Ni/Cu(110) (single adatom, 1.5% biaxial compression); transition-state theory on r²SCAN+rVV10 (remark: not checked against measurements); rate per path of hopping in the second easiest direction (25 °C): 2.9e-12 s⁻¹; rate per path of hopping in the second easiest direction (100 °C): 2.2e-07 s⁻¹; rate per path of hopping in the second easiest direction (250 °C): 0.078 s⁻¹; rate per path of hopping in the second easiest direction (400 °C): 93 s⁻¹
single N atom adsorbed on Ir(110); transition-state theory on RPBE with PBEsol's prefactor (remark: the same calculation in r2SCAN+rVV10 missed its lab check on barriers); rate per path of hopping in the second easiest direction (25 °C): 4.6e-10 s⁻¹; rate per path of hopping in the second easiest direction (100 °C): 1.4e-05 s⁻¹; rate per path of hopping in the second easiest direction (250 °C): 1.9 s⁻¹; rate per path of hopping in the second easiest direction (400 °C): 1300 s⁻¹
a single W adatom on Ag(110); transition-state theory on r²SCAN+rVV10 (remark: this method missed its lab check on barriers; the adatom is metastable, as it's lower once it enters or rearranges the surface); rate per path of hopping in the second easiest direction (25 °C): 1.2e-10 s⁻¹; rate per path of hopping in the second easiest direction (100 °C): 3.7e-06 s⁻¹; rate per path of hopping in the second easiest direction (250 °C): 0.48 s⁻¹; rate per path of hopping in the second easiest direction (400 °C): 320 s⁻¹
individual In atom on an uncovered GaN(10$\bar{1}$0) substrate; transition-state theory on r²SCAN+rVV10 (remark: this method missed its lab check on barriers; the search for paths was incomplete; a saddle lies slightly off the traced path; the prefactor is assumed, and may be tenfold off); rate per path of hopping in the second easiest direction (25 °C): 0.00056 s⁻¹; rate per path of hopping in the second easiest direction (100 °C): 1.2 s⁻¹; rate per path of hopping in the second easiest direction (250 °C): 7900 s⁻¹; rate per path of hopping in the second easiest direction (400 °C): 1.1e+06 s⁻¹